First-principles data

Compound & Space group & Case & Method & Remark & Result \\
\hline
Mn$_3$Ni$_2$O$_8$ & R-3m & - & r2SCAN+U & - & shear modulus 72 GPa; Young's modulus of elasticity 180 GPa \\
calcite lutetium orthoborate & R-3c & (10-17) surface & r2SCAN meta-GGA & - & surface energy 1.2 J/m^2 \\
Mg$_2$GeS$_4$ & Pnma & - & evGW0 & - & calculated energy gap 4.4 eV \\
SnHf$_2$N MAX phase & - & dilute Sb solute & r2SCAN meta-GGA & - & heat of solution of antimony on the tin sublattice 0.27 eV; E$_{sol}$(Sb_Sn) at the solubility limit 0.73 eV; misfit volume of substitutional antimony on the tin sublattice -1.3 Å³ \\
ZnHfF6 & R-3 & - & r2SCAN meta-GGA & - & magnetization M 0.0 μB per atom \\
SrSiF6 & R-3 & - & r2SCAN meta-GGA & - & theoretical density 3.48 g/cc; E$_{hull}$ (compound itself excluded from the hull) 31 meV atom⁻¹; cohesive energy 5.25 eV atom⁻¹ \\
beta-SrSi2 & I41/amd & (213) surface & r2SCAN meta-GGA & - & work function 3.0 eV \\
SrCr10O15 & Cmce & - & r2SCAN meta-GGA & - & magnetization M 0.0 μB per atom \\
MgNaSb & P4/nmm & - & the study of doping limits (r2SCAN, against HSE06's band edges) & - & n-type Fermi-level limit below E$_C$ -0.106 eV; p-type Fermi-level pinning energy above the valence-band maximum -0.23 eV \\
La5Sn3 & P63/mcm & - & r2SCAN+rVV10 & - & shear modulus 27 GPa; Young's modulus of elasticity 69 GPa \\
Sn$_8$Al$_{15}$MnO$_{32}$ & P1 & - & r2SCAN meta-GGA & the magnetic order is undecided & maximum local moment m$_{max}$ 3.02 μB; spontaneous magnetization 0.06 T; energetic preference for ferromagnetism over the lowest-lying alternative ordering 0.0 meV per magnetic atom \\
Au$_3$Pd & I4/mmm & - & r2SCAN+rVV10 & - & calculated energy gap 0.0 eV \\
wolframite-type manganese(II) molybdate & - & - & r2SCAN+U (on a learned potential's structures, which DFT didn't relax again where its forces were small, with any size correction from that potential's own relaxations) & - & interstitial Cu migration barrier along the lowest-energy path 0.26 eV \\
InRbO$_2$ & R-3m & - & r2SCAN+rVV10 & - & shear modulus 53 GPa; Young's modulus of elasticity 137 GPa \\
GeSe$_{15}$O$_{32}$ & Cm & - & HSE06+D3 & - & E$_{form}$ -0.7 eV atom⁻¹ \\
defect chalcopyrite cadmium gallium sulfide & I-4 & - & r2SCAN+rVV10 & - & shear modulus 23 GPa; Young's modulus of elasticity 60 GPa \\
W$_7$RuS$_{16}$ & Cm & no spin & HSE06+D3 & - & atomic volume 17 A^3/atom \\
ZnCu$_2$SiTe$_2$Se$_2$ & C2 & (30-1) surface & r2SCAN+rVV10 & - & surface energy 0.6 J/m^2 \\
HoPr$_3$O$_6$ & Ia-3 & (111) surface & r2SCAN meta-GGA & 4f levels left out & ionisation energy 5.2 eV \\
BiCa$_2$F$_2$ & I4/mmm & - & r2SCAN meta-GGA & - & bulk elastic modulus 55 GPa \\
HfDy$_2$O$_5$ & Cmcm & - & HSE06 hybrid DFT & 4f levels left out & calculated minimum vertical gap between the valence and conduction bands 5.82 eV; calculated electronic band gap E$_g$ with SOC included 5.66 eV \\
CuNb$_5$B$_2$ & I4/mcm & - & r2SCAN meta-GGA & - & E$_{form}$ -0.4 eV atom⁻¹ \\
ZnCd$_2$Te$_3$ & Cc & As substitutional on Te (AsTe) & the study of a defect (r2SCAN+rVV10, against HSE06's band edges) & - & formation energy of the defect with the Fermi level at mid-gap, under growth conditions that favour it 0.24 eV; defect formation energy at mid-gap on the lowest-energy site under the most favorable growth conditions 0.24 eV \\
Sr2Pd7ZnP3 & I-4m2 & (116) surface & r2SCAN meta-GGA & - & surface energy 1.0 J/m^2 \\